{"compound": "Cu8Hg3Ge4RuTe8S8", "space_group": "Imm2", "method": "r²SCAN", "volume [Å³ per atom]": 24}